compound & system & method & remark & d$_{NN}$ of Mo [Å] \\
\hline
Mo dissolved interstitially in a-SiCN:H with 21% H & charge 0, mean over cells' lowest sites & r2SCAN meta-GGA & this method missed its lab check; the glass is a bond-switching model; the guest binds to a flaw of the glass in some cells & 1.86 \\
interstitial Mo in amorphous Al$_{3}$O$_{3}$N & charge +1, mean over cells' lowest sites & r2SCAN meta-GGA & this method missed its lab check; a learned potential made the glass & 2.16 \\
interstitial Mo in amorphous Y$_{2}$O$_{3}$ & charge +6, mean over cells' lowest sites & r2SCAN meta-GGA & this method missed its lab check; a learned potential made the glass & 1.81 \\
interstitial Mo in amorphous ZrO$_{2}$ & charge +2, mean over cells' lowest sites & r2SCAN meta-GGA & this method missed its lab check; a learned potential made the glass; charge or spin leaves the guest in some cells & 2.04 \\